Compound	Space group	Method	Remark	Energy of formation [eV/atom]
MoPtAl	Cmmm	optB88-vdW	doubtful: it includes the strain energy of another functional's geometry	-0.41